First-principles data

Calculations on Pd8AgGe2 [Immm, orthorhombic] with DFT-r2SCAN yield a volume-normalised absorption cross-section of a small spherical particle in water over 400–700 nm of 19 μm²/μm³ and a volume-normalised absorption cross-section of a small spherical particle in water over 700–1350 nm of 4.3 μm²/μm³.
Calculations on Sm3CuSiS7 [P6_3, hexagonal] with DFT-HSE06 (remark: 4f levels left out) yield a calculated direct band gap of 2.78 eV.